First-principles data

formula, space group, case, theory, remark, weakest principal silicon-29 hyperfine coupling [MHz], ²⁹Si principal hyperfine coupling constant (intermediate in magnitude) [MHz], largest-magnitude principal component of A(²⁹Si) [MHz]
diamond cubic silicon, Fd-3m, "Cd at a substitutional site, charge +1, spin 3/2, about Td symmetry, nucleus: Si with 4 Si at 2.35 to 2.36 Å, 9.73 Å from the atom with the most spin, mean of 12 alike", HSE06, the isotropic part lacks core polarization, 0.11, 0.16, -1.29
4H-silicon carbide, -, "Mg substituting for Si, 4H polytype, charge -1, spin 1/2, on the quasi-cubic site of Si, about Cs symmetry, nucleus: Si with 4 C at 1.85 to 1.89 Å, 1.85 Å from the atom with the most spin, mean of 2 alike", HSE06, the isotropic part lacks core polarization, 27.4, 28.4, 29.8
β-silicon nitride, P6_3/m, "complex of P substituting for Si and a N vacancy, charge -1, spin 1/2, on the N site with 3 Si at a mean 1.74 Å, about C1 symmetry, nucleus: Si with 3 N at 1.78 to 1.83 Å, 2.82 Å from the atom with the most spin", HSE06, this charge is never the stable one; the isotropic part lacks core polarization, -382, -382, -442